{"compound": "ordered NbAs0.25P0.75", "space_group": "Cm", "system": "Si-for-As substitution (SiAs) (site 2 of 2), site fraction 1/4", "method": "DFT-r2SCAN", "density of states N(E) averaged over approximately EF ± 0.4 eV [states/eV per atom]": 0.347}
{"compound": "Mn3Rh2Pt", "space_group": "P-3m1", "system": "(10-10) surface, 11.1 Å film", "method": "DFT-r2SCAN", "work function Φ [eV]": 4.28}
{"compound": "ScInN2", "space_group": "Pm", "system": "Si substituting for In (site 1 of 3), 1 in 6", "method": "DFT-r2SCAN", "lattice constant a [Å]": 5.587, "lattice parameter b [Å]": 3.217, "cell parameter along the c axis [Å]": 7.866, "mean dopant-site bond length (CN = 6) [Å]": 2.101, "change in cell volume per atom [%]": -2.460}
{"compound": "Hg1 S6 Zn5", "space_group": "P3m1", "system": "neutral antisite Hg on the Zn sublattice (HgZn) (site 4 of 5), supercell size: 48 atoms, reference: pure elements", "method": "PET-OMAD-S (machine-learned potential)", "formation energy E_f [eV]": 1.40}
{"compound": "BaZnTiSe4", "space_group": "P4/nbm", "method": "DFT-PBEsol", "electron effective mass [m₀]": 1.13}
{"compound": "K1 Rb1 Se5", "space_group": "Cm", "system": "neutral Se monovacancy (VSe) (5-fold site), supercell size: 28 atoms, reference: pure elements", "method": "DFT-r2SCAN", "formation energy E_f [eV]": 0.43}
{"compound": "Ti4NiZn", "space_group": "P4/mmm", "system": "(110) surface, 6.3 Å film", "method": "PET-OMat-S (machine-learned potential)", "surface energy per unit area [J m-2]": 1.84}
{"compound": "C3 Fe3 Hf2 Ru6 Ti1", "space_group": "C2/m", "method": "vdW-DF2", "theoretical Eg [eV]": 0.00}
{"compound": "Au1 Ca6 Zn5 (0 1 0) surface", "space_group": "Cmmm", "system": "t_film = 15.3 Å", "method": "DFT-PBEsol", "work function Φ [eV]": 3.19}
{"compound": "Al1 H1 P1 Rb1 (11-20) surface", "space_group": "P6_3mc", "system": "t_film = 9.9 Å", "method": "DFT-HSE06", "EA [eV]": 1.46}
{"compound": "Ca5AuZn4", "space_group": "P4/mmm", "method": "PBEsol+SOC", "elastic constant C33 [GPa]": 53.68, "elastic constant C44 [GPa]": 30.92, "Poisson's ratio (Hill)": 0.263}
{"compound": "Se1 Sn3 Te2", "space_group": "P-3m1", "system": "Sb-for-Se substitution (SbSe), site fraction 1/4", "method": "DFT-r2SCAN", "remark": "doubtful", "substitutional energy [eV]": 0.90}
{"compound": "Sc2CoNiGa10", "space_group": "P4/mmm", "system": "neutral Ga vacancy (next to 8 Ga and 4 Sc), 28-atom cell", "method": "DFT-r2SCAN", "average outward displacement of the defect's nearest neighbors [Å]": -0.049, "largest displacement magnitude among host-lattice atoms [Å]": 0.091}
{"compound": "Al3 Ga2 In1 P6", "space_group": "P-4m2", "system": "neutral native Ga interstitial (Ga(i)), calculated in a cell of 24 atoms", "method": "DD-RSH-CAM", "remark": "doubtful", "total magnetic moment per cell [μ_B]": 0.000, "highest spin moment of any atom [μ_B]": 0.000}
{"compound": "TaNbMoMn", "space_group": "P4mm", "system": "(110) surface, 6.6 Å film", "method": "DFT-r2SCAN", "theoretical Eg [eV]": 0.00}
{"compound": "Bi2Ge3O9", "space_group": "P63/m", "system": "C substituting for Ge, 1 in 6", "method": "DD-PBE0", "theoretical widest band gap in the vicinity of the Fermi level [eV]": 5.542, "theoretical gap between the highest occupied and lowest unoccupied levels [eV]": 5.542}